Simulation summary

Calculations on the (11-20) surface of CuO2Br (R-3m) (6.3 Å film) with hybrid DFT (HSE06) yield a total magnetic moment per atom of 0.25 μ_B/atom.
Calculations on Fe4Pt2Pd2Ni(100) surface (C2/m) (film thickness 5.4 Å) with DFT (r2SCAN) yield a total magnetic moment per atom of 1.69 μ_B/atom.
Calculations on NiF3 (R-3) with DFT-PBEsol yield a total magnetic moment per atom of 0.25 μ_B/atom.
Calculations on a free-standing 2D crystal of MnPdTe2 (R3m) (thickness 1 layer) with hybrid DFT (HSE06) yield a total magnetic moment per atom of 1.00 μ_B/atom.
Calculations on a free-standing 2D crystal of NiBi2F8 (C2/m) (number of layers: 2) with BEEF-vdW (remark: not the ground state) yield a total magnetic moment per atom of 0.18 μ_B/atom.
Calculations on Ba2RuO2Se2(010) surface (C2/m) (film thickness 8.0 Å) with r2SCAN+D3(BJ)-ATM yield a total magnetic moment per atom of 0.29 μ_B/atom.
With DFT (r2SCAN), we obtain for a (11-20) film of FePt2Au (about 8 Å thick, with Ag for the outermost Au) a total magnetic moment per atom of 1.00 μ_B/atom.
With DFT (r2SCAN), we obtain for TbAgTe2(001) surface (P-421m) (film thickness 9.4 Å) (remark: not the ground state) a total magnetic moment per atom of 1.50 μ_B/atom.
Calculations on Co2PtNi3Al6(100) surface (P2/m) (film thickness 18.3 Å) with DFT (r2SCAN) yield a total magnetic moment per atom of 0.17 μ_B/atom.
Calculations on NbMnAs(10-10) surface (P-62m) (film thickness 5.6 Å) with DFT-PBEsol (remark: not the ground state) yield a total magnetic moment per atom of 0.80 μ_B/atom.
Calculations on the (10-10) surface of Fe3Al (P63/mmc) (8.8 Å film) with hybrid DFT (HSE06) yield a total magnetic moment per atom of 2.07 μ_B/atom.
Calculations on MnRh6In5 (Cmmm) with DFT (r2SCAN) yield a total magnetic moment per atom of 0.40 μ_B/atom.
Calculations on BaMnAs2O8(100) surface (C2/m) (film thickness 8.1 Å) with HISS (remark: not the ground state) yield a total magnetic moment per atom of 0.08 μ_B/atom.
With DFT-PBEsol, we obtain for Cs2KCr3Te6 (C2/m) a total magnetic moment per atom of 0.75 μ_B/atom.
Calculations on CsCaMnCl6(100) surface (C2) (film thickness 13.8 Å) with N12 yield a total magnetic moment per atom of 0.44 μ_B/atom.
Calculations on Gd2Pd2In (P4/mbm) with hybrid DFT (HSE06) yield a total magnetic moment per atom of 2.92 μ_B/atom.